Simulation summary

When (Ga, F) co-substituted perovskite SrHfO3 (1 Ga on Hf sites and 1 F on O sites per 8 formula units) (lowest arrangement found, stress-free, space group P1, pseudocubic axes a ≤ b ≤ c) is calculated with PBEsol on r2SCAN+rVV10 geometries (remark: not checked against measurements), the mean Sr Born charge Z* parallel to a is 2.51 e, the average Born dynamical charge of Sr along b is 2.52 e, the average Born effective charge of Sr along the c axis is 2.51 e, the mean Hf Born charge Z* parallel to a is 5.63 e, the average Born dynamical charge of Hf along b is 5.62 e and the average Born effective charge of Hf along the c axis is 5.52 e.
We ran PBEsol on r2SCAN+rVV10 geometries on RP-phase Sr3Zr2O7 ((001) film at -2% biaxial strain, space group Cmc21, the ideal Ruddlesden-Popper cell's axes a ≤ b) (remark: not checked against measurements) and found that its mean Sr Born charge Z* parallel to a is 2.40 e, its average Born dynamical charge of Sr along b is 2.40 e, its average Born effective charge of Sr along the c axis is 2.68 e, its mean Zr Born charge Z* parallel to a is 5.92 e, its average Born dynamical charge of Zr along b is 5.92 e and its average Born effective charge of Zr along the c axis is 5.23 e.